Rh2CdSn3 [Fmmm] by r²SCAN (remark: without LO-TO splitting) -> top zone-centre optical mode 219 1/cm